Calculated properties

With PBEsol, we obtain for the band of the Hf-Cl stretch of Cl bonded to Hf (one mode per cell) at the reacting site after the step N-H* + HfCl4 → N-HfCl3* + HCl on (NH$_2$ + H)/GaN(10$\bar{1}$0) at full coverage (one NH$_2$ atop each surface Ga, one H atop each surface N) (cell area 1.0 nm²) (remark: not checked against measurements; the product may have lower forms; rough, from few k-points) an IR intensity per cell summed over both in-plane directions of 12 km/mol.

With RPBE//rev-vdW-DF2, we obtain for the reaction of HfCl$_4$(g) with Si$_3$H$_8$(g) to give HfSi(s), 2 SiCl$_2$(g) and 4 H$_2$(g) (remark: this method missed its lab check, putting depositions too far uphill) a reaction energy from total electronic energies of 3.61 eV, a ΔG$_{rxn}$ (200 °C, each gas at 1 bar) of 1.21 eV, a ΔG$_{rxn}$ (300 °C, each gas at 1 bar) of 0.76 eV and a ΔG$_{rxn}$ (400 °C, each gas at 1 bar) of 0.31 eV.

Calculations on Ge$_{Cd}$ in cubic CdTe (total magnetization (μB): 1 for q = +1, 0 for q = 0) with HISS (remark: this method missed its lab check) yield a (0/+1) thermodynamic transition level above the valence band edge of 0.86 eV and a (0/+1) thermodynamic transition level below the conduction band edge of 0.99 eV. Experimentally, CdTe (F-43m) has a defect level below the conduction band of 0.95 eV (for Ge, deep donor, Cd site).

Calculations on vacancy-assisted K migration in hexagonal Ta$_2$AlC (space group P6$_3$/mmc) (Al-site substitutional–vacancy pair, vacancy also on the Al site) with optB86b-vdW on r2SCAN geometries (remark: the same calculation in r2SCAN missed its lab check) yield an activation energy for diffusion with a frozen-in vacancy concentration of 0.52 eV.

With RPBE ΔSCF on r2SCAN+rVV10 geometries, we obtain for a surface Cu atom (bonded to 8 Cu, and to C of the adsorbate; 0.1 Å above the adsorbate-free surface's top heavy atom; one of 2 alike) beside reacted InMe3 (split into CH3In (on Cu) and 2 × CH3 (on Cu)) on pristine Cu(100) (areal coverage of 0.99 per square nanometer) (remark: its lab check passed, but had no case like this; other products may be lower) a Cu 2p3/2 binding energy (referenced to the Fermi level, calibrated to one measured line) of 932.62 eV and a copper 2p3/2 core-electron binding energy shift (ΔCEBE) from the same level in the substrate of -0.19 eV.

Calculations on the gas-phase reaction MoBr$_4$ + HCl → MoBr$_3$Cl + HBr with r2SCAN-D4//ωB97X-D3(BJ) (remark: the same calculation in ωB97M-V missed its lab check on activation energies; part of the path wasn't followed, so the barrier may be higher) yield a ΔH‡(298 K) relative to separated reactants on the triplet surface of 57.9 kJ/mol.

With PBEsol on HSE06 geometries, we obtain for the (Ge$_{Al}$–Ti$_{Al}$) defect complex in wurtzite AlN (charge -1, spin 1/2, about Cs symmetry, nucleus: N with 3 Al at 1.80 to 2.00 Å and 1 Ti at 1.88 Å, 1.88 Å from the atom with the most spin) an isotropic part of the nitrogen-14 hyperfine tensor of -3.00 MHz, a dipolar hyperfine coupling T of ¹⁴N (A∥ = A$_{iso}$ + 2T) of -0.40 MHz, a quadrupolar coupling constant C$_Q$ for nitrogen-14 of 0.88 MHz and a Voronoi spin population of the atom of -0.004 electrons.

Calculations on the reaction Ru(C6H6)(chd)* → Ru(chd)* + C6H6* on Al-terminated RuAl(100) precovered with 16.1 H per nm² (1.61 nm² cell, chd: 1,3-cyclohexadiene) with harmonic transition-state theory on rev-vdW-DF2 (remark: this method missed its lab check on clean surfaces' barriers; any barrier to entering the layer is left out; DFT didn't follow the whole path; may be too fast, as any rise to the separated fragments isn't counted) yield a log10 of the reactive uptake coefficient at 300 °C, excluding site blocking by the layer of -1.4.

Calculations on the etch step Cl2(g) → Cl (near the surface, with no covalent bond to it) + Cl (on the site's own Si), with the surface's Si-Cl parted, which frees Cl, where Cl isn't free, but shares its unpaired electron with Cl, 2.6 Å away (the first reaction of Cl2 near the Si-N back bond (to *N) of (*N)2(*NH)SiCl) on β-Si3N4(0001) with 6.0 Cl and 6.0 NH per nm² (1.50 nm² cell) with r2SCAN+rVV10 yield a zero-point energy contribution to the adsorption energy prior to reaction of 0.01 eV and a ΔZPE of reaction (separated reactants → product) of -0.01 eV.

Calculations on a Si atom (bonded to 1 H at 1.59 Å and 3 Si at 2.34 to 2.35 Å; bonded to the added H; 7.6 Å into the Si from the other interface) at interstitial H (charge +1; 9.0 Å into the Si from the interface) in a stack of Si(111)–SiO$_2$ interface with HSE06 ΔSCF (remark: atoms' shifts narrowly missed their lab check; one small model of the interface; the frozen core made Si's shifts 12% too large in test molecules) yield a XPS binding-energy shift of Si 2p from the same atom's defect-free value of 1.14 eV.

With HSE06, we obtain for the (Hf$_{In}$–V$_{In}$) defect complex in bixbyite In$_2$O$_3$ (charge -1, spin 1/2, on the In site with 6 O at a mean 2.18 Å and the In site with 6 O at a mean 2.19 Å, about C1 symmetry, nucleus: O with 4 In at 2.14 to 2.27 Å, 2.67 Å from the atom with the most spin) (remark: this charge is never the stable one) an atomic p spin population ρ$_p$ (PAW sphere) of 0.036 electrons.

With HISS, we obtain for interstitial H near the interface of pseudomorphic Ge on Si(001) (7.3 Å into the Ge from interface 1, bonded to 2 Ge at charge +1, bonded to 1 Ge at charge -1) (remark: one site in one model; a charge may be bound only by the small cell; the same calculation in HSE06 missed its lab check) a spacing of the (q/q−1) and (q+1/q) charge transition levels, U_eff = ε(q/q−1) − ε(q+1/q), at q = 0 of -0.47 eV.

Calculations on the (Au$_{Si}$–Ga$_{Si}$) defect complex in diamond cubic Si (space group Fd$\bar{3}$m) (total magnetization (μB): 1 for q = +1, 2 for q = 0) with r2SCAN + one-dimensional multiphonon theory with HSE06 coupling (remark: the spin is unsure; from an extrapolated curve; such values missed their lab check badly, and real capture can be far faster) yield a hole capture cross-section σ$_p$ at 300 K via direct multiphonon emission, defect charge q = 0 before capture of 6.5e-15 cm².

With PBEsol on HSE06 geometries, we obtain for Lu on Hf's site next to W on Hf's site in monoclinic HfO2 (space group P21/c) (charge -1, spin 1, about C1 symmetry, nucleus: W with 7 O at 1.99 to 2.19 Å, part of the defect and with the most spin) (remark: transition-metal guests' couplings missed their lab check; the orbital term is left out, and may be large; the isotropic part lacks core polarization) a ¹⁸³W anisotropic HFCC (A∥ − A$_{iso}$)/2 of 9.95 MHz.

Calculations on vanadium (V, which isn't a vacancy) on Al's site in rhombohedral LaAlO3 (space group R-3c) (with the pure elements as reservoirs) with rev-vdW-DF2 with HSE06 band edges (remark: not checked against measurements) yield an E$_{form}$ (E$_F$ at midgap) of 1.83 eV and a q minimizing the formation energy E$_f$(q) at E$_F$ = E$_g$/2 above the VBM of 1 e.

Calculations on substitutional C on the Si site near the SiO$_2$/4H-SiC(11$\bar{2}$0) interface (z = 2.0 Å into a-SiO$_2$ (z = 0 at interface 2), bonding neighbors: 1 C, 3 O) with HISS (remark: one site in one model; the same calculation in HSE06 missed its lab check) yield a thermodynamic transition level ε(+1/0) relative to the 4H-SiC valence band maximum of 1.54 eV.

With LDA, we obtain for polar orthorhombic (Pca21) ZrO$_2$ with La on 6.25% of the cation sites and Ta on 6.25% of the cation sites (coherent with the (001) plane of the polar phase at -2% biaxial strain, in its own most stable orientation, one SQS supercell (Zr$_{28}$La$_2$Ta$_2$O$_{64}$)) (remark: not checked against measurements) a shortest axis of the pseudocubic unit cell of 4.951 Å, an intermediate-length cell edge in the pseudocubic setting of 5.125 Å and a long-axis lattice parameter of the pseudocubic cell of 5.254 Å.

Calculations on Co$_{i}$ in CuAu-I Ga$_{0.5}$Al$_{0.5}$As (alloy with an ordered atomic arrangement) with r2SCAN with HSE06 band edges (remark: a lower state may be missing; a further charge may be stable) yield a max. stable charge state q of 1 e.

Calculations on the decomposition of chemisorbed or physisorbed SiF$_3$I to surface-bound SiF$_2$I and F on Co/Si-terminated CoSi$_2$(110) with RPBE//rev-vdW-DF2 (remark: the path may rise further; only an estimate, as no saddle converged) yield an apparent activation energy relative to the gas-phase reactant of 0.58 eV.

With ωB97M-V without VV10//ωB97X-D3(BJ), we obtain for gaseous S(NMe2)2 (name: bis(dimethylamido)sulfur) (remark: not checked against measurements) a mean static electronic polarisability of 13.5 Å3.

With LAK on r2SCAN geometries, we obtain for an H atom (neighbours Ga at 1.55 Å (which has 3 O); nearest O at 2.55 and 2.60 Å) at an O vacancy holding two H (charge 0; as two H on metals; the missing O was bonded to 2 Ga and 1 Zn; nearest metals Ga at 1.8 Å, Ga at 2.4 Å, Zn at 2.6 Å, Ga at 3.0 Å and Ga at 3.6 Å) in In-Ga-Zn oxide (amorphous, 1:4:1 metal atomic ratio) (remark: such values missed their lab check, which had only other elements; a learned potential made the glass; includes a lasting rearrangement of the glass) a nuclear quadrupole coupling constant C_Q of ²H of 0.082 MHz and an asymmetry parameter of the nuclear quadrupole interaction of 0.06.

Calculations on an O atom (bonded to 1 In and 2 Ga; 3.26 Å from the defect) at interstitial H (charge -1; as a hydroxyl; nearest metals In at 2.5 Å, In at 2.5 Å, In at 2.6 Å, In at 2.8 Å and In at 3.2 Å) in amorphous In-Ga oxide (In:Ga = 3:1) with r2SCAN (remark: not checked against measurements; a learned potential made the glass; metals trap two of the electrons, and in HSE06 such forms are almost never as stable as charge +1; includes a lasting rearrangement of the glass; without the cell's charged background, about 0.2 eV higher per unit of positive charge; with the core hole its sign may differ) yield a ΔE$_B$(O 1s, initial state) with respect to the pristine-film O average of -0.20 eV and a defect-induced initial-state shift in the O 1s binding energy of the same atom of 0.17 eV.

With r2SCAN, we obtain for Si substituting for Cu at the coincidence interface of Al-terminated θ-CuAl2(001) with Ti(0001) (areal solute density 1/1.08 nm⁻², commensurate 3:15 surface cells, θ = 15°, ε(Ti) = 0.1%, -3.6%) (remark: not checked against measurements; an idealized interface, with no sites tried inside the Ti; the partner has distorted; the host has moments that may be an artifact; the interface was relaxed in a higher electronic state; the solute relaxes over 1 Å off that site) an impurity segregation energy at the most favourable site with respect to a substitutional lattice site in bulk CuAl$_2$ (negative = exothermic) of -1.21 eV.

Calculations on an As dangling-bond defect (backbonds to one As, one Ga and one In) with the dangling-bond As exchanged for O, near the interface of Al$_2$O$_3$ on As-terminated In$_{0.5}$Ga$_{0.5}$As(001) (in In$_{0.5}$Ga$_{0.5}$As, 1.3 Å from the lower As-terminated In$_{0.5}$Ga$_{0.5}$As(001)/Al$_2$O$_3$ interface (no. 2)) with r2SCAN (remark: one site in one model; the defect moves or rebonds away from this site; not checked against measurements) yield a passivation reaction energy (negative if exothermic) exchanging atoms with O2 molecules and grey As (Fermi level at mid-gap of In0.5Ga0.5As) of -1.19 eV.